Calculated properties

compound	symmetry	case	functional	remark	result
zincblende AlAs	-	-3% axial strain in the [110] direction	optB88-vdW	-	energy relative to the unstrained structure 7.438 meV/atom; uniaxial stress (tension positive) -3.411 GPa
HgIn2PbCl4	C2/m	-	GGA-PBEsol	-	bulk elastic modulus 21 GPa
AuLaO	P4/nmm	-	HISS	-	V/N 20.9 Å^3/atom
MgSc2HfO6	R-3	-	GGA-PBEsol	without LO-TO splitting	top zone-centre optical mode 651 1/cm